Ti₂CrAg (space group No. 123) by r²SCAN => wavelength of the reflectance dip 420 nm, reflectance at the dip 51 %
ZrRuPtIn (space group No. 216) by r²SCAN => wavelength of the reflectance dip 520 nm, reflectance at the dip 46 %
Co₈N (space group No. 225) by r²SCAN => wavelength of the reflectance dip 460 nm, reflectance at the dip 51 %
Ti4ZnGaC2 (space group P-6m2) by r²SCAN => wavelength of the reflectance dip 660 nm, reflectance at the dip 41 %
Ca₂AgZn₃ (space group No. 69) by r²SCAN => wavelength of the reflectance dip 640 nm, reflectance at the dip 66 %
Ba2SrMg3 (space group P4/mmm) by r²SCAN => wavelength of the reflectance dip 690 nm, reflectance at the dip 49 %
Ti₃Ru₂Zn (space group No. 123) by r²SCAN => wavelength of the reflectance dip 480 nm, reflectance at the dip 51 %
LaRhPtGa₂ (space group No. 129) by r²SCAN => wavelength of the reflectance dip 620 nm, reflectance at the dip 47 %
BaAg₂InGe (space group No. 44) by r²SCAN => wavelength of the reflectance dip 610 nm, reflectance at the dip 47 %
Y₃Sc₂Zn₃ (space group No. 71) by r²SCAN => wavelength of the reflectance dip 420 nm, reflectance at the dip 45 %
YPtGa₅ (space group No. 123) by r²SCAN => wavelength of the reflectance dip 400 nm, reflectance at the dip 55 %
Y₆SnS₅ (space group No. 12) by r²SCAN => wavelength of the reflectance dip 660 nm, reflectance at the dip 26 %
RuIr (space group No. 187) by r²SCAN => wavelength of the reflectance dip 660 nm, reflectance at the dip 66 %
Ti₂RuZn (space group No. 123) by r²SCAN => wavelength of the reflectance dip 430 nm, reflectance at the dip 48 %
Zr3Ga (space group Pm-3m) by r²SCAN => wavelength of the reflectance dip 610 nm, reflectance at the dip 54 %
Ba₂RhTiO₆ (space group No. 225) by r²SCAN => wavelength of the reflectance dip 400 nm, reflectance at the dip 26 %